Calculated properties

Formula, Method, Calculated bandgap [eV]
antifluorite K2Te, revPBE+D3, 2.47